compound & case & method & remark & binding energy of the Ir 4f7/2 photoemission line (zero at the Fermi level, calibrated using one measured line) [eV] & Ir 4f7/2 chemical shift referenced to the substrate's own Ir 4f7/2 line [eV] \\
\hline
bare Ir(111) slab & surface Ir atom (bonded to 9 Ir, and to O of the adsorbate; 0.1 Å above the adsorbate-free surface's top heavy atom) beside intact adsorbed SiMe3(OH), adsorbate coverage of 0.98 per nm² & RPBE ΔSCF on r2SCAN+rVV10 geometries & its lab check passed, but had no case like this & 60.63 & -0.18 \\